DFT results

* reaction Ru(EtCp)(dmpd)* → Ru(cyclo[C(CHCH3)CHCHCHCH])(dmpd)* + H* on Ru(0001) precovered with 7.5 O per nm², 1.59 nm² cell, dmpd: 2,4-dimethylpentadienyl: harmonic transition-state theory on RPBE//rev-vdW-DF2 (remark: the barrier may be too high, as the path starts above the reactants' lowest state; any barrier to entering the layer is left out; may be too fast, as any rise to the separated fragments isn't counted) log10(reaction probability per collision from the gas) at 300 °C, site blocking by the layer ignored -18.2
* MoCl5(ads) → MoCl4(ads) + Cl(ads) on Mo(110) at a H precoverage of 5.3 nm⁻², 1.12 nm² cell: harmonic transition-state theory on optB88-vdW//rev-vdW-DF2 (remark: the same calculation in rev-vdW-DF2 missed its lab check on clean surfaces' barriers; may be too fast, as any rise to the separated fragments isn't counted; further bonds break past the saddle) log10(reaction probability per collision from the gas) at 300 °C, site blocking by the layer ignored 0.0